First-principles data

r2SCAN meta-GGA run on Li2Sr8O(O2)8 (#139) finished: E_f = -2.04 eV atom⁻¹
AMSET (on r2SCAN's bands) run on MgAl2S4 (I-4), wavelength: 248, thickness: 2000, diameter: 50, bias: 3, gap: HSE06, bands: semilocal finished: electron drift mobility in the photodiode = 82.0 cm² V⁻¹ s⁻¹, μ_h (photodiode) = 2.2 cm² V⁻¹ s⁻¹
HSE06 hybrid DFT run on Zn3TiGe2N6 (#33) finished: calculated band gap = 3.94 eV
r2SCAN meta-GGA run on MgPt2Be2 (P4/mbm) finished: volume per atom = 12.5 Å³ per atom